First-principles data

## a free-standing (100) film of 8 cation layers cut from polar orthorhombic (Pmn21) HfO2, indexed on a 3.4 × 5.1 × 3.8 Å cell, with 2 H2O taken up on each face per 39 Å² cell
one-shot HSE06 on r²SCAN+rVV10 orbitals and geometries results
remark: not checked against measurements; sensitive to the arrangement of H
change in ionisation energy from the bare film (from the bulk band edge, mean of both faces): 1.17 eV

## an O vacancy with added 2 H near the interface of orthorhombic Hf0.5Zr0.5O2(100) on amorphous SiO2, 3.0 Å into the orthorhombic Hf0.5Zr0.5O2 from interface 1
HISS results
remark: one site in one model; a metastable level in HSE06; the passivant doesn't stay bonded at the defect; its depth differs with its charge; the same calculation in HSE06 missed its lab check
transition level above valence band of orthorhombic Hf0.5Zr0.5O2 (+3/+2): 2.78 eV